Relaxed structures from a DFT study of interstitial H in amorphous SnO2

They can include metastable forms and reference structures, such as a clean host or a free molecule. Learned potentials proposed many of the starting structures, and made any amorphous part.

A periodic cell (104 O and 52 Sn atoms), relaxed in r2SCAN:
156
Lattice="12.6788 0 0 0 12.6788 0 0 0 12.6788" pbc="T T T"
O 10.571 7.918 0.282
O 8.746 4.736 0.375
Sn 2.243 1.512 0.613
Sn 4.102 4.091 0.75
O 10.947 2.833 0.836
O 0.557 10.636 0.828
O 9.099 11.727 1.326
Sn 1.787 9.056 1.39
O 11.962 0.088 1.47
O 11.661 5.733 1.538
O 6.814 6.741 1.509
O 8.336 9.079 1.464
O 6.132 10.893 1.538
O 0.193 7.873 1.558
O 3.641 9.877 1.574
Sn 4.177 11.792 1.591
O 0.876 2.665 1.73
Sn 10.139 4.496 1.678
Sn 6.345 8.865 1.706
Sn 0.828 4.687 1.759
O 2.226 12.601 1.84
O 3.636 2.45 1.866
O 5.449 0.612 1.96
O 5.759 3.972 1.954
O 2.789 5.039 2.02
Sn 7.337 12.549 1.969
Sn 11.816 1.856 2.468
Sn 0.523 11.709 2.685
O 7.428 1.723 2.845
Sn 9.468 10.098 2.801
O 2.734 7.906 2.905
O 8.729 4.445 3.039
Sn 6.819 5.34 2.995
Sn 5.407 2.301 3.086
O 11.697 3.783 3.196
O 1.566 10.152 3.232
O 10.021 1.517 3.294
O 10.4 8.313 3.268
Sn 12.18 7.357 3.359
O 0.883 5.796 3.515
O 5.029 6.143 3.62
O 5.556 8.908 3.553
O 10.976 11.205 3.616
O 4.256 11.453 3.612
O 0.029 0.62 3.828
Sn 2.993 6.123 3.775
O 8.185 11.716 3.762
Sn 3.543 9.548 3.853
O 7.61 6.829 4.15
Sn 8.471 2.793 4.221
O 6.612 3.725 4.419
O 10.95 6.169 4.48
O 8.512 9.316 4.476
Sn 9.996 0.026 4.696
O 4.89 1.546 4.791
O 0.237 8.5 4.762
Sn 5.82 7.425 5.025
Sn 9.421 7.51 4.996
O 2.244 0.204 5.077
O 3.169 4.617 5.075
Sn 11.842 4.469 5.219
O 3.734 7.848 5.276
O 10.017 3.65 5.374
Sn 4.124 12.482 5.374
O 8.704 1.4 5.614
O 0.63 2.903 5.641
Sn 7.59 10.653 5.601
O 3.451 10.382 5.745
Sn 0.579 0.863 5.793
O 11.262 0.949 6.018
O 6.022 11.795 6
O 6.527 8.94 6.186
O 9.35 11.497 6.207
O 0.479 5.464 6.291
O 5.922 5.938 6.306
Sn 4.721 4.445 6.478
Sn 12.374 9.153 6.51
O 8.889 6.553 6.606
O 10.454 8.625 6.6
O 0.259 11.093 6.617
O 3.498 2.851 6.926
Sn 1.801 4.119 6.864
Sn 10.021 2.459 7.01
Sn 3.172 8.917 7.039
O 1.421 7.975 7.167
O 3.147 5.553 7.449
O 4.204 0.209 7.475
O 11.461 3.765 7.637
O 1.115 0.719 7.731
O 4.662 7.875 7.887
O 7.626 10.603 7.89
O 7.601 0.592 7.954
O 8.488 3.2 8.026
Sn 6.023 12.156 8.065
Sn 6.43 8.871 8.209
Sn 9.249 11.942 8.235
Sn 9.57 7.337 8.287
O 11.586 6.813 8.435
O 10.173 1.096 8.504
Sn 2.945 1.525 8.494
O 5.423 4.628 8.491
O 2.488 10.256 8.479
O 5.096 10.347 8.482
Sn 0.836 11.508 8.534
O 12.645 9.337 8.602
O 1.79 3.188 8.808
O 10.885 11.093 8.806
O 7.684 7.673 8.93
Sn 4.147 6.235 9.025
Sn 0.789 7.509 9.107
O 9.454 5.478 9.229
Sn 11.461 4.921 9.263
Sn 8.473 1.871 9.467
O 0.774 5.535 9.525
O 2.399 12.574 9.682
O 2.707 7.54 9.78
O 4.214 2.01 9.941
Sn 3.737 11.12 9.865
O 9.909 8.518 10.031
O 5.438 12.235 10.103
O 8.549 12.554 10.134
Sn 5.372 3.66 10.249
Sn 11.445 9.745 10.188
O 6.737 2.131 10.318
O 3.58 4.819 10.387
O 5.245 7.229 10.435
O 12.423 3.361 10.461
O 0.263 11.162 10.498
Sn 1.67 4.153 10.679
O 9.609 3.041 10.788
O 12.643 8.128 10.909
O 6.853 4.877 11.012
Sn 8.934 5.097 11.127
O 10.996 5.53 11.278
O 3.591 10.046 11.426
O 7.958 10.17 11.534
Sn 5.544 0.992 11.558
Sn 11.321 2.275 11.629
O 8.144 6.988 11.613
Sn 3.78 8.093 11.567
O 10.653 0.441 11.74
O 10.687 10.591 11.912
O 0.584 1.099 12.046
Sn 9.084 8.672 12.018
Sn 8.898 11.87 11.953
O 5.221 2.923 12.175
Sn 6.305 6.48 12.184
O 2.507 3.222 12.254
Sn 12.298 11.963 12.273
Sn 12.133 6.855 12.422
O 3.868 0.226 12.488
O 0.851 5.295 12.452
O 7.242 0.353 12.588
O 2.205 7.813 12.621
O 5.565 8.387 12.63
O 4.492 5.858 12.66
